Simulation summary

compound  space group  functional  remark  result
MgRuAl  Pmmm, No. 47  r2SCAN  without LO-TO splitting  highest phonon wavenumber at q = 0 (without LO–TO splitting) 396 cm-1
BaCu₂B₂  I4/mmm, No. 139  r2SCAN  -  density of states N(E) averaged over approximately EF ± 0.2 eV 0.320 states/eV per atom; ħω_p (directional average) 5.470 eV; Drude plasma frequency for light polarized in the basal plane 6.091 eV; c-axis unscreened plasma energy 3.943 eV; orientation-averaged ρλ product 12.99 10⁻¹⁶ Ω m²; ρ0λ within the basal plane 11.04 10⁻¹⁶ Ω m²